Simulation summary

r2SCAN+SOC gives filled skutterudite LaPt4Ge12 (r2SCAN-relaxed structure) a ballistic conductance per area (across the (001) plane) of 0.357 ×10¹⁵ S/m², a ballistic conductance per area (across the (110) plane) of 0.369 ×10¹⁵ S/m² and a ballistic conductance per area (across the (111) plane) of 0.370 ×10¹⁵ S/m². DFT-r2SCAN predicts that a Cu-on-Nb substitution in Nb4N3 [I4/mmm] (lowest of the nonequivalent sites, elemental-reference or zero-vacancy-energy bounds for the rich limits, equilibrium with other compounds disregarded) (remark: not checked against measurements) has a solution energy (Nb-rich, Cu from bulk Cu) of 2.28 eV and a solution energy (N-rich, Cu from bulk Cu) of 0.65 eV. r2SCAN-D4//ωB97X-D3(BJ) predicts that the gas-phase dissociative ionization e⁻ + SH(OMe) → SH + OCH3⁺ (rearranged) + 2 e⁻ (remark: not checked against measurements) has a thermochemical threshold energy at 0 K of 9.74 eV. LDA on r2SCAN+rVV10 geometries predicts that a T-phase (P42/nmc) ZrO2 (112) film with 8 layers of metal ions and vacuum on both sides (Miller indices referred to a 3.6 × 3.6 × 5.2 Å cell, clean surface) (remark: not checked against measurements) has an energy of the crystal that it was cut from relative to the bulk monoclinic (P21/c) phase of 54.7 meV per cation. HSE06 on r2SCAN geometries gives an O atom (bonded to 1 In and 2 Ga; 3.81 Å from the defect) at an O vacancy holding one H (charge -1; as H on metal; the missing O was bonded to 3 In; nearest metals In at 1.7 Å, In at 2.1 Å, In at 2.3 Å, Ga at 3.0 Å and Zn at 3.1 Å) in amorphous mixed oxide of indium, gallium and zinc in the atomic proportions 4:2:3 (remark: such values missed their lab check; a learned potential made the glass; it may ionize in a larger cell; metals trap two of the electrons, and in HSE06 such forms are almost never as stable as charge +1) a quadrupole coupling C_Q of ¹⁷O of 5.32 MHz. r2SCAN+rVV10//rev-vdW-DF2 gives CH3C(O)N adsorbed on Cu(111) (remark: the same calculation in rev-vdW-DF2 missed its lab check) a formation energy (against CH4(g), NH3(g), H2O(g) and H2(g)) of 2.79 eV. scalar-relativistic CCSD(T) gives a free pair of neutral helium and iron atoms (zero of energy at infinitely separated atoms, lowest electronic state obtained) (remark: not checked against measurements) an interaction energy (0.25 Å apart) of 754.7 eV, an interaction energy (0.3 Å apart) of 492.2 eV, an interaction energy (0.35 Å apart) of 331.6 eV, an interaction energy (0.4 Å apart) of 230.4 eV, an interaction energy (0.45 Å apart) of 164.8 eV and an interaction energy (0.5 Å apart) of 121.1 eV. optB88-vdW//rev-vdW-DF2 gives the surface step MoCl2* + H* ⟶ MoCl* + HCl* on Mo3Si(110) terminated by Si (remark: the same calculation in rev-vdW-DF2 missed its lab check) an activation barrier from the separately adsorbed reactants of 1.10 eV. r2SCAN with HSE06 band edges predicts that an Al-on-Zn substitution in ZnInGaO4 [R3m] (using elemental reference phases for the atomic chemical potentials) (remark: not checked against measurements) has a formation energy with Fermi level in mid gap of -4.90 eV and a most stable charge with Fermi level in mid gap of 1 e. optB88-vdW//rev-vdW-DF2 predicts that cyclo[CH2CH2CH2CH2CH2CH2]* → cyclo[CH2CH2CH2CH2CH2CH]* + H* on Si-terminated C54-TiSi2(111) (remark: not checked against measurements) has a reaction energy (each species adsorbed separately) of 0.17 eV. transition-state theory with Eckart tunneling on ωB97M-V//ωB97X-D3(BJ) gives the gas-phase oxidative addition Rh(acac)(CO) + SiH2Cl2 → Rh(SiH2Cl)(acac)Cl(CO) (acac: acetylacetonate) (remark: this method missed its lab check on rates; in ωB97M-V at 300 °C it's limited by collisions, so only an upper bound; overstated, as the saddle lies below the reactants; may be far slower at low pressure) a log10 of the reaction probability per collision (100 °C, high-pressure limit) of 0.0, a log10 of the reaction probability per collision (200 °C, high-pressure limit) of 0.0, a log10 of the reaction probability per collision (300 °C, high-pressure limit) of 0.0 and a log10 of the reaction probability per collision (400 °C, high-pressure limit) of -0.3. scalar-relativistic r2SCAN gives a free pair of neutral nickel and tellurium atoms (most stable electronic state found) a highest occupied orbital energy (0.3 Å apart) of -2.74 eV, a highest occupied orbital energy (0.35 Å apart) of -3.35 eV, a highest occupied orbital energy (0.4 Å apart) of -3.42 eV, a highest occupied orbital energy (0.45 Å apart) of -7.29 eV, a highest occupied orbital energy (0.5 Å apart) of -7.17 eV and a highest occupied orbital energy (0.6 Å apart) of -6.72 eV. CCSD(T)//ωB97X-D3(BJ) gives the gas-phase dissociative electron attachment e⁻ + Hf(OH)3 → Hf(OH)2⁻ + OH (remark: not checked against measurements) a thermochemical threshold energy at 0 K of 5.19 eV. r2SCAN+rVV10//rev-vdW-DF2 predicts that decomposition of adsorbed CHCC(O)CHCCC to adsorbed CHCC(O)CHC and adsorbed C2 on the Ir(211) surface (remark: the same calculation in rev-vdW-DF2 missed its lab check) has an activation barrier from the adsorbed reactant of 1.05 eV. rev-vdW-DF2//r2SCAN+rVV10 gives the reaction O-AlMe2* + O3 → O-AlMe(CH2-OOOH)* (oxidant's insertion; following O-H* + AlMe3 → O-AlMe2* + CH4; the grafted Al is bonded to one O and one OH of the surface) on α-cristobalite SiO2(101) with 4.9 single silanols per nm² (1.63 nm² cell) (remark: not checked against measurements) an adsorption energy before reaction (negative if bound) of -0.43 eV and a reaction energy (from the separated reactants to the product) of -1.68 eV. PBE0-D3(BJ)/SMD//B3LYP-D4 gives H3O⁺-promoted hydrolysis of the Si–F bond of Si(OH)2F-F in aqueous acid (extra explicit waters: 3, etchant: 1 M, mechanism: associative, path: alternative to the lowest found) (remark: this method missed its lab check; probably too high, as the hydronium must stay beside the bond) a Gibbs energy barrier at 25 °C (largest rise from the reactants or any minimum reached first) of 89.2 kJ/mol.